First-principles data

We ran r²SCAN on orthorhombic MgCd2ZnO4 [Imma] and found that its modulus of elasticity in shear is 65 GPa and its Young's modulus of elasticity is 172 GPa. We ran r²SCANh on monoclinic Sr2Ti6O11N2 [C2/m] and found that its volume per atom is 12.3 Å3/atom.